Crystal & Space group & Functional & Result \\
\hline
AgPd2Ba6 & P-31m & DFT (r2SCAN) & Ba–Pd nearest-neighbor distance 3.18 Å; Ba–Ag nearest-neighbor distance 3.42 Å \\
C36 MgNi2 & P63/mmc & DFT (r2SCAN) & first-neighbor distance r(Ni–Ni) 2.34 Å; Mg–Ni nearest-neighbor distance 2.79 Å \\